First-principles data

* Sr2Ag, (101) film, about 10 Å thick, with In for the outermost Sr: PBEsol vacuum work function 3.21 eV
* tetragonal AcOBr (actinium oxybromide) [P4/nmm], (100)-oriented surface, 8.5 Å thick film: r2SCAN+D3(BJ)-ATM ionisation energy 5.71 eV
* orthorhombic ordered Ta0.5Nb0.5Pt3 [Pmm2]: PBEsol electronic DOS in a window of about ±0.4 eV centered on the Fermi energy 0.566 states/eV per atom, ΔE_mix vs. Pmmn TaPt3 and Pmmn NbPt3 -0.237 meV per atom
* (100)-oriented monoclinic MoW2Ta3 surface [P2/m], 8.4 Å thick film: optB88-vdW electronic DOS in a window of about ±0.2 eV centered on the Fermi energy 0.927 states/eV per atom